With r²SCAN-D4//ωB97X-D3(BJ), we obtain for the gas-phase dissociative electron attachment e⁻ + Zr(vinyl)(OMe)3 → Zr(OMe)3 + C2H3⁻ (remark: not checked against measurements) a 0 K thermochemical limit for the reaction of 2.72 eV. With r²SCAN-D4//ωB97X-D3(BJ), we obtain for the gas-phase dissociative ionization e⁻ + Y(tBu)Cl2 → YCl2⁺ + tBu + 2 e⁻ (remark: not checked against measurements) a 0 K thermochemical limit for the reaction of 8.84 eV. With r²SCAN-D4//ωB97X-D3(BJ), we obtain for formation of a rearranged SbH(SiH₃)⁺ ion via e⁻ + SbH₂(SiH₃) → SbH(SiH₃)⁺ + H + 2e⁻ in the gas phase (remark: not checked against measurements) a 0 K thermochemical limit for the reaction of 10.88 eV. With PBE0-D3(BJ)//ωB97X-D3(BJ), we obtain for the gas-phase DEA channel MoCl(CO) + e⁻ → MoCl⁻ + CO (remark: not checked against measurements; a ground state's spin is unsure) a 0 K thermochemical limit for the reaction of 0.44 eV. With B2GP-PLYP-D3(BJ)//ωB97X-D3(BJ), we obtain for the gas-phase dissociative ionization e⁻ + ZnMe2(py) → ZnMe(py)⁺ + CH3 + 2 e⁻ (py: pyridine) (remark: not checked against measurements) a 0 K thermochemical limit for the reaction of 7.60 eV. Calculations on the gas-phase dissociative ionization e⁻ + GeBr2I → GeBrI + Br⁺ + 2 e⁻ with CCSD(T)//ωB97X-D3(BJ) (remark: not checked against measurements) yield a 0 K thermochemical limit for the reaction of 13.20 eV. Calculations on the gas-phase dissociative ionization e⁻ + AsO2I → AsOI + O⁺ + 2 e⁻ with PBE0-D3(BJ)//ωB97X-D3(BJ) (remark: not checked against measurements) yield a 0 K thermochemical limit for the reaction of 16.75 eV. With PBE0-D3(BJ)//ωB97X-D3(BJ), we obtain for the gas-phase DEA channel Si(SiH₃)F₂ + e⁻ → SiF₂⁻ + SiH₃ (remark: not checked against measurements) a 0 K thermochemical limit for the reaction of 0.91 eV. With ωB97M-V//ωB97X-D3(BJ), we obtain for the process TaCl₂Br(g) + e⁻ → TaCl₂(g) + Br⁺(g) + 2e⁻ (remark: not checked against measurements; a ground state's spin is unsure) a 0 K thermochemical limit for the reaction of 15.75 eV. With CCSD(T)//ωB97X-D3(BJ), we obtain for the gas-phase ion-pair formation e⁻ + Co(CO)(NO)(OH2) → Co(NO)(OH2)⁻ (as loosely held pieces) + CO⁺ + e⁻ (remark: not checked against measurements; some of this molecule's thresholds have a large triples correction) a 0 K thermochemical limit for the reaction of 15.26 eV. Calculations on the gas-phase dissociative ionization e⁻ + Ru(acac)(CO)2 → Ru(CO)2⁺ + acac + 2 e⁻ (acac: acetylacetonato) with r²SCAN-D4//ωB97X-D3(BJ) (remark: not checked against measurements) yield a 0 K thermochemical limit for the reaction of 12.04 eV. Calculations on the gas-phase dissociative ionization e⁻ + Mo(NtBu)2Br2 → Mo(NtBu)Br2⁺ + NtBu + 2 e⁻ with r²SCAN-D4//ωB97X-D3(BJ) (remark: not checked against measurements; the double hybrid and the other functionals disagree) yield a 0 K thermochemical limit for the reaction of 12.00 eV.